Calculated properties

Crystal	System	Theory	Remark	Defect formation energy [eV]
C14 ScRu$_{2}$	neutral Ru vacancy defect (site 1 of 2), 36-site supercell, μ_Ru at the Ru-rich limit	vdW-DF-cx	doubtful: it includes the strain energy of another functional's geometry	1.98